OH-terminated m-HfO$_2$(-111) (terminal OH: 2.3 nm⁻², bridging OH: 2.3 nm⁻²), Hf atom (in H2HfO2; bonded to 2 O, and to 2 O of the surface) of the adsorbed product of the step O-H* + O-Hf(OH)3* → (O)2Hf(OH)2* + H2O (earlier: HfCl4 binds at O-H and loses Cl as HCl, then H2O replaces the grafted group's Cl with OH, releasing HCl (three times)), coverage 0.76 per nm² by PBEsol ΔSCF on r2SCAN+rVV10 geometries (remark: its lab check passed, but had no case like this; its calibration, in a metal, may not carry over; the product may have lower forms; less sure for a transition metal in a compound) → Hf 4f7/2 binding energy (referenced to the vacuum level of the adsorbate-free surface, calibrated to one measured line) 21.28 eV
gas-phase reaction SiHCl3 → SiCl3 + H by ωB97M-V//PBE0-D3(BJ) in PySCF (remark: not checked against measurements) → molar reaction enthalpy at 298 K 388.1 kJ/mol
bare (100) facet of MgO, reaction MgCl2* + TMEDA(g) → MgCl2(TMEDA)* (TMEDA = tetramethylethylenediamine) at a top Mg atom (originally bonded to 5 O), 1.41 nm² cell by RPBE//r2SCAN+rVV10 (remark: not checked against measurements; a state may be metastable) → ΔE$_{rxn}$ for the ligand-uptake step 0.44 eV
beta-Si$_3$N$_4$, Ag$_{\mathrm{Si}}$ by r2SCAN → Bader charge on Ag for defect charge state q = +1 1.00 e, Bader charge on Ag for defect charge state q = -2 0.74 e, Bader charge on Ag for defect charge state q = -3 0.48 e
Ba2Pd (Pnma), r2SCAN structure, axes b < a < c by r2SCAN + Boltzmann transport with a constant mean free path (remark: this method missed its lab check; so anisotropic that a polycrystal's value can lie far from the mean) → ordinary low-field Hall coefficient R$_H$ for B ∥ a at 295 K (negative for electrons) 8.29 ×10⁻¹⁰ m³/C, ordinary Hall coefficient for B ∥ b and ω$_{cτ}$ ≪ 1 at 295 K (R$_H$ < 0 for electrons) 7.93 ×10⁻¹⁰ m³/C, R$_H$ (ordinary, B → 0, B ∥ c, T = 295 K, negative if electron-like) 2.71 ×10⁻¹⁰ m³/C, orientationally averaged weak-field ordinary Hall coefficient at 295 K 6.31 ×10⁻¹⁰ m³/C
excess nitrogen atom in a-Ta$_2$N, mean over cells by r2SCAN (remark: not checked against measurements; exchange with the host's own atoms wasn't searched, and may be easier; a learned potential made the glass) → zero-point correction to the activation energy of permeation (from N2 gas) 0.00 eV, zero-point correction to the activation energy of diffusion -0.03 eV
Mo(110) under a methylated silica monolayer that faces it with 4 methyl groups per Si8O12 cell, a model of a low-k dielectric by rev-vdW-DF2 (remark: not checked against measurements; an idealized interface) → work of adhesion of the interface 0.151 J m-2
gaseous WH5, name: tungsten pentahydride by binary-encounter-Bethe (BEB) theory on Hartree-Fock orbitals with an ωB97M-V threshold (remark: not checked against measurements; Hartree-Fock's electronic state may differ from DFT's) → total electron-impact ionization cross section at 70 eV 7.59 Å², total electron-impact ionization cross section at 100 eV 7.19 Å², total electron-impact ionization cross section at 200 eV 5.53 Å², total electron-impact ionization cross section at 500 eV 3.18 Å², total electron-impact ionization cross section at 1000 eV 1.92 Å²
aqueous cleavage of the Si-O bond of SiF2-O in the ring SiF2O(SiH2O)4 (a cluster model of SiO2) by acid hydrolysis with H3O⁺, 3 further explicit waters, etchant at 1 mol/L, associative path by r2SCAN-D4/SMD//B3LYP-D4 (remark: this method missed its lab check; probably too high, as the hydronium must stay beside the bond) → largest free energy barrier at 25 °C measured from the reactants or any preceding minimum 74.8 kJ/mol, log10(k$_{Eyring}$/s⁻¹) per bond at 25 °C with 1 mol/L etchant -0.3
amorphous InGaZnO4, O atom (bonded to 1 In and 3 Zn; 2.86 Å from the defect) at an O vacancy (charge +2; the missing O was bonded to 1 Ga and 2 Zn; nearest metals Zn at 1.9 Å, Ga at 2.1 Å, Zn at 2.6 Å, Zn at 2.8 Å and Zn at 3.3 Å) by r2SCAN (remark: such values missed their lab check; a learned potential made the glass; the sign means little, as η is near 1) → oxygen-17 quadrupolar coupling C_Q 1.99 MHz, η (EFG) 0.90
gas-phase dissociation GaH(NEtMe)⁺ → Ga(NEtMe) + H⁺ by ωB97M-V//ωB97X-D3(BJ) (remark: not checked against measurements) → dissociation energy at 0 K 8.46 eV
antiparallel bilayer of ZrS2 on H-MoTe2 in AbA CbA stacking, sites lettered from the bottom, anions in capitals, strained to a common lattice by rev-vdW-DF2 (remark: not checked against measurements; rough, as the gap is nearly or fully closed) → electrostatic potential difference (vacuum above minus vacuum below) -467.6 mV, interlayer shear mode frequency in the rigid-layer approximation 20.1 cm⁻¹, rigid-layer breathing mode frequency 34.9 cm⁻¹
bare RuAl(110), C atom (in C3H9OSi; bonded to 3 H and Si; one of 3 alike) of reacted SiMe3(OMe) (split into C3H9OSi (on Al and Ru) and CH3 (on Al and Ru)), coverage 1.00 per nm² by RPBE ΔSCF on r2SCAN+rVV10 geometries (remark: its lab check passed, but had no case like this; other products may be lower; the hole is probably overscreened in this small cell) → C 1s core-electron binding energy (CEBE) from E$_F$ on a scale anchored to one measured line 284.32 eV
the reaction TaBr* + H* → Ta* + HBr* on Si-terminated TaSi2(10-12) by r2SCAN+rVV10//rev-vdW-DF2 (remark: this method puts whole depositions too far uphill) → ΔE of reaction with adsorbates at infinite separation 3.02 eV
pristine Si(100) in the p(2×2) asymmetric-dimer structure, one impact of a neutral 5 eV Cl atom, incident along the normal, aimed at a point 0.1 Å from the highest Si atom, on a line that passes 0.10 Å from Si at the top and 1.82 Å from Si 1.4 Å below the top, slab at 0 K, at the moment of the greatest force on the projectile by RPBE on r2SCAN geometries (remark: not checked against measurements; one trajectory, not a mean) → potential energy relative to the slab at rest and the projectile at infinity 0.80 eV
CoSi$_2$ (Fm-3m), fluorite-type structure, in shear on (111) along [-1-12], other stresses relaxed by r2SCAN (remark: past the peak, where the crystal may have given way; past the first instability in r2SCAN) → volumetric strain at a shear strain of 42.9% -2.2 %